Computed values

* SrTiO3 with the perovskite structure, epitaxial (001) film, -1% in-plane biaxial strain, I4cm symmetry, axes apc ≤ bpc: PBEsol on r2SCAN+rVV10 geometries (remark: this method missed its lab check) optical permittivity along a 6.28, optical permittivity along b 6.28, optical permittivity along c 6.02
* amorphous InGaZnO_x (In/Ga/Zn molar ratio 2/2/1), O atom (bonded to 3 In and 1 Ga at 1.86 to 2.41 Å), pristine structure from quench run 8: LAK on r2SCAN geometries (remark: such values missed their lab check; a learned potential made the glass) quadrupole coupling C_Q of ¹⁷O -2.80 MHz
* H-decorated dangling bond on an N atom bonded to two Ga and one Al near the interface between Al2O3 and the Al0.25Ga0.75N(0001) substrate, 1.3 Å inside Al0.25Ga0.75N from interface 2, Al2O3/Al0.25Ga0.75N on the (000-1) N face: HSE06 hybrid DFT (remark: one site in one model; a lower structure may be missing; not checked against measurements) binding energy (positive if bound) relative to a free H atom (charge 0 before and after) 4.81 eV, binding energy (positive if bound) relative to a free H atom (Fermi level at the VBM of Al0.25Ga0.75N) 4.81 eV, binding energy (positive if bound) relative to a free H atom (Fermi level at mid-gap of Al0.25Ga0.75N) 4.51 eV, binding energy (positive if bound) relative to a free H atom (Fermi level at the CBM of Al0.25Ga0.75N) 2.66 eV
* the gas-phase dissociative ionization e⁻ + SiMe(OSiH3) → Si(OSiH3) + CH3⁺ + 2 e⁻: r2SCAN-D4//ωB97X-D3(BJ) (remark: not checked against measurements) thermochemical threshold energy at 0 K 13.09 eV